Simulation summary

Task: estimate the TASK result for BaPbTeO6 (P312).
Answer: electron band mass 0.65 m₀

Q: What does PBEsol+D3(BJ) give for SbSe2 (C2/m) (ε_biax = +2% in the (001) plane)?
A: The electron band mass is 0.16 m₀.

Task: estimate the WC result for LiHfRhGe (F-43m).
Answer: electron band mass 0.56 m₀

Q: What does r2SCAN meta-GGA give for M-type LuTaO4 (+2% (100) biaxial strain, out-of-plane dimension fixed) (remark: doubtful)?
A: The electron band mass is 1.52 m₀.

Q: What does r2SCAN+D3(BJ) give for matlockite-type BiOBr (-4.5% (001) biaxial strain, out-of-plane dimension fixed)?
A: The electron band mass is 0.37 m₀.

Q: What does DFT (PBEsol) give for Bi2GeO5 (Cmc2_1) (ε_[010] = -2.4%, uniaxial)?
A: The electron band mass is 0.48 m₀.

Task: estimate the HSE06+D3(BJ) result for CuC2N3 (Cmcm) (+2.4% shear strain between [001] and [100]).
Answer: electron band mass 0.38 m₀

Task: estimate the r2SCAN meta-GGA result for NaBrF2 (R-3m) (P = 15 GPa).
Answer: electron band mass 0.73 m₀

Task: estimate the DFT (PBEsol) result for NaAlTe2 (I-42d).
Answer: electron band mass 0.19 m₀

Task: estimate the DFT-LDA result for InSbSe3 (Cc).
Answer: electron band mass 0.52 m₀

Task: estimate the HISS+SOC result for CH3Br (P2_1/c).
Answer: electron band mass 1.33 m₀

Task: estimate the rVV10 result for C6H2Cl2N2O (P2_12_12_1) (in the unit cell of C6H2Br2N2O).
Answer: electron band mass 4.79 m₀

Task: estimate the SG4 result for LiTaO3 (Pnma) (P = 3 GPa).
Answer: electron band mass 0.99 m₀

Q: What does optB88-vdW give for YGaCl6 (R-3) (in the unit cell of BiGaCl6)?
A: The electron band mass is 0.90 m₀.

Q: What does r2SCAN meta-GGA give for BaSrGe2Se4 (P2/m) (in the unit cell of BaSrSn2Se4)?
A: The electron band mass is 0.26 m₀.

Task: estimate the DFT (PBEsol) result for Cd5Zn2S6Se (R3m) (ε_[0001] = -3%, uniaxial).
Answer: electron band mass 0.12 m₀